Formula, Space group, Method, Mixing energy relative to IrSn and IrPb in the P63/mmc structure [meV atom⁻¹]
Ir2SnPb, Amm2, MACE-MPA-0 (machine-learned potential), 9.217